DFT results

At the ωB97M-V//r2SCAN+rVV10 level, the reaction Mo(cht)(CO)3 → Mo(cht)(CO)2* + CO (Mo(cht)(CO)3 = tricarbonyl(cycloheptatriene)molybdenum) on Si(100)-(2×1), with one H on each dimer atom (1.18 nm² cell) (remark: r2SCAN+rVV10 missed its lab check on barriers) shows an activation barrier (from the adsorbed state) of 1.66 eV and a transition-state energy (relative to the separated reactants) of 1.00 eV.